We ran DFT (PBEsol) on trigonal AlCuAg2 in P3m1 (-0.8% uniaxial strain parallel to [11-20]) and found that its unit-cell parameter a is 2.832 Å, its lattice parameter c is 8.683 Å, its density is 8.482 g cm⁻³, its mean nearest-neighbour distance is 2.620 Å, its minimum distance from Cu to its nearest neighbors is 2.519 Å and its longest Cu–neighbour distance in the first coordination sphere is 2.832 Å.
We ran DFT (PBEsol) on rhombohedral Si5C4Ge in R3m and found that its unit-cell parameter a is 3.053 Å, its lattice parameter c is 44.50 Å, its density is 3.622 g cm⁻³ and its mean nearest-neighbour distance is 1.939 Å.
When TaVO5 in Pm is calculated with DFT (PBE), the unit-cell parameter a is 3.846 Å, the unit cell dimension b is 3.687 Å, the lattice parameter c is 6.544 Å, the density is 5.694 g cm⁻³, the mean nearest-neighbour distance is 1.832 Å and the ∠(a, c) of the conventional cell is 101.5 degrees.
We ran DFT (PBE) on orthorhombic GeSi8C in Imm2 and found that its unit-cell parameter a is 3.728 Å, its unit cell dimension b is 3.728 Å, its lattice parameter c is 26.49 Å, its density is 2.791 g cm⁻³, its mean nearest-neighbour distance is 2.265 Å and its minimum distance from C to its nearest neighbors is 2.102 Å.
When rhombohedral PdMn3Rb2O6 in R3m is calculated with PBE+U, the unit-cell parameter a is 6.372 Å and the lattice parameter c is 19.13 Å.
We ran DFT (PBE) on monoclinic Ni4Pt2FeMn in C2/m and found that its unit-cell parameter a is 8.981 Å, its unit cell dimension b is 5.316 Å, its lattice parameter c is 5.214 Å, its density is 12.05 g cm⁻³, its mean nearest-neighbour distance is 2.607 Å and its ∠(a, c) of the conventional cell is 125.5 degrees.
We ran PBE+U on tetragonal CrTlAg2F6 in P4/mnc and found that its unit-cell parameter a is 6.136 Å and its lattice parameter c is 8.848 Å.
We ran r2SCAN meta-GGA on orthorhombic Li5PS4Cl2 in Amm2 ((001) biaxial strain, ε = +0.5%) and found that its unit-cell parameter a is 7.200 Å, its unit cell dimension b is 10.42 Å, its density is 1.980 g cm⁻³, its mean nearest-neighbour distance is 2.223 Å, its minimum distance from S to its nearest neighbors is 2.051 Å and its longest S–neighbour distance in the first coordination sphere is 2.053 Å.
When monoclinic RuPt2CoSi4 in Pm (pressure: 3 GPa) is calculated with r2SCAN meta-GGA, the unit-cell parameter a is 5.411 Å, the unit cell dimension b is 3.294 Å, the lattice parameter c is 6.107 Å, the density is 10.11 g cm⁻³, the mean nearest-neighbour distance is 2.340 Å and the minimum distance from Si to its nearest neighbors is 2.282 Å.
When orthorhombic InTl2I3 in Cmmm (pressure: 1.5 GPa) is calculated with DFT (PBEsol), the unit-cell parameter a is 5.724 Å, the unit cell dimension b is 17.18 Å, the lattice parameter c is 4.048 Å, the density is 7.543 g cm⁻³, the mean nearest-neighbour distance is 3.501 Å and the minimum distance from I to its nearest neighbors is 3.497 Å.
When Ni5Ga3Sn2 in Cmcm is calculated with DFT (PBE), the unit-cell parameter a is 4.109 Å, the unit cell dimension b is 12.33 Å and the lattice parameter c is 11.48 Å.
We ran DFT (PBEsol) on tetragonal Al4NiRu in I4/mmm and found that its unit-cell parameter a is 5.928 Å, its lattice parameter c is 5.412 Å, its density is 4.673 g cm⁻³, its mean nearest-neighbour distance is 2.495 Å, its minimum distance from Ni to its nearest neighbors is 2.495 Å and its longest Ni–neighbour distance in the first coordination sphere is 2.706 Å.